First-principles data

Ti4C3 [I4/mmm, no. 139]
functional: PBEsol
electronic density of states near the Fermi level (within about 0.2 eV): 0.354 states/eV per atom

YZrNb2Ge2 [P4mm, no. 99]
functional: LDA (VWN)
electronic density of states near the Fermi level (within about 0.2 eV): 0.770 states/eV per atom

HfTiVN3 [P3m1, no. 156], biaxially strained by +0.8% in the (0001) plane
functional: r2SCAN
electronic density of states near the Fermi level (within about 0.2 eV): 0.503 states/eV per atom
strain energy: 1.728 meV/atom
average in-plane stress (tensile positive): 3.408 GPa

PbGe7 [R3, no. 146]
functional: WC
electronic density of states near the Fermi level (within about 0.2 eV): 0.281 states/eV per atom

RuNiRh [I4mm, no. 107]
functional: r2SCAN+rVV10
electronic density of states near the Fermi level (within about 0.2 eV): 1.235 states/eV per atom
mean carrier speed at the Fermi energy: 3.731 10⁵ m/s
directionally averaged bare plasma frequency: 6.866 eV
basal-plane Drude plasma energy ħω_p: 7.195 eV
ωp ∥ c: 6.156 eV
direction-averaged ρλ: 5.037 10⁻¹⁶ Ω m²

Si3C [P3m1, no. 156], pressurized to 5 GPa
functional: r2SCAN
electronic density of states near the Fermi level (within about 0.2 eV): 0.204 states/eV per atom
mean carrier speed at the Fermi energy: 5.445 10⁵ m/s
directionally averaged bare plasma frequency: 3.477 eV
basal-plane Drude plasma energy ħω_p: 3.897 eV
ωp ∥ c: 2.427 eV
direction-averaged ρλ: 23.76 10⁻¹⁶ Ω m²

CaAs2 [C2/m, no. 12]
functional: PBEsol
electronic density of states near the Fermi level (within about 0.2 eV): 0.294 states/eV per atom
total energy with respect to the P21/m structure: 99.75 meV/atom

BaZnIn3 [I4mm, no. 107]
functional: r2SCAN
electronic density of states near the Fermi level (within about 0.2 eV): 0.341 states/eV per atom
directionally averaged bare plasma frequency: 4.920 eV
basal-plane Drude plasma energy ħω_p: 5.351 eV
direction-averaged ρλ: 17.94 10⁻¹⁶ Ω m²
basal-plane ρλ: 15.77 10⁻¹⁶ Ω m²

Co2AlSi2 [P-3m1], +2% biaxial strain in the (0001) plane
functional: r2SCAN
electronic density of states near the Fermi level (within about 0.2 eV): 0.314 states/eV per atom
strain energy: 11.25 meV/atom
average in-plane stress (tensile positive): 7.178 GPa

TiNb2Sn [P42/mmc, no. 131]
functional: r2SCAN
electronic density of states near the Fermi level (within about 0.2 eV): 1.472 states/eV per atom

CaNbP2 [R-3m]
functional: PBEsol
electronic density of states near the Fermi level (within about 0.2 eV): 0.539 states/eV per atom
mean carrier speed at the Fermi energy: 3.944 10⁵ m/s
G_VRH: 62.19 GPa
Hill-averaged Young's modulus: 155.3 GPa
c11: 183.7 GPa
c12: 45.88 GPa

NiSi [Immm]
functional: rev-vdW-DF2
electronic density of states near the Fermi level (within about 0.2 eV): 0.532 states/eV per atom
mean carrier speed at the Fermi energy: 4.366 10⁵ m/s

Al5P3Bi2 [R3m, no. 160]
functional: AM05
electronic density of states near the Fermi level (within about 0.2 eV): 0.092 states/eV per atom

η-AuSn4 [Ccce], +0.8% uniaxial strain along [001]
functional: r2SCAN
electronic density of states near the Fermi level (within about 0.2 eV): 0.404 states/eV per atom
strain energy: 0.442 meV/atom
uniaxial stress (+ tensile, − compressive): 0.619 GPa

Cu3SbSe4 [P-43m, no. 215]
functional: LDA
electronic density of states near the Fermi level (within about 0.2 eV): 0.344 states/eV per atom

CuCoPd2As2 [P-4m2]
functional: r2SCAN+rVV10
electronic density of states near the Fermi level (within about 0.2 eV): 0.519 states/eV per atom
spin polarisation in the vicinity of the Fermi level: 26.85 %
maximum local spin moment: 1.061 μ_B

Mg2Sc2Au2AgZn [P-4m2, no. 115]
functional: r2SCAN+SOC
electronic density of states near the Fermi level (within about 0.2 eV): 0.509 states/eV per atom

MgZrCu [P4/nmm, no. 129]
functional: LDA
electronic density of states near the Fermi level (within about 0.2 eV): 0.484 states/eV per atom

MoTi [Pm-3m, no. 221]
functional: r2SCAN
electronic density of states near the Fermi level (within about 0.2 eV): 1.728 states/eV per atom
mean carrier speed at the Fermi energy: 4.232 10⁵ m/s

Sr2CuAl [R3m, no. 160]
functional: LDA
electronic density of states near the Fermi level (within about 0.2 eV): 0.994 states/eV per atom

B3AlAsSb3 [P3m1]
functional: HSE12s
electronic density of states near the Fermi level (within about 0.2 eV): 0.113 states/eV per atom

Cu2HgGeS2Te2 [Fmm2, no. 42], +1.6% biaxial (010) strain at constant perpendicular cell length
functional: r2SCAN
electronic density of states near the Fermi level (within about 0.2 eV): 0.098 states/eV per atom
strain energy: 4.963 meV/atom
average in-plane stress (tensile positive): 1.968 GPa

MnP-type tungsten phosphide, +2% biaxial (010) strain at constant perpendicular cell length
functional: r2SCAN
electronic density of states near the Fermi level (within about 0.2 eV): 0.418 states/eV per atom
strain energy: 20.84 meV/atom
average in-plane stress (tensile positive): 10.84 GPa

β-Sn [I41/amd], +1.2% biaxial strain in the (100) plane
functional: HSE06
electronic density of states near the Fermi level (within about 0.2 eV): 0.415 states/eV per atom
mean carrier speed at the Fermi energy: 14.17 10⁵ m/s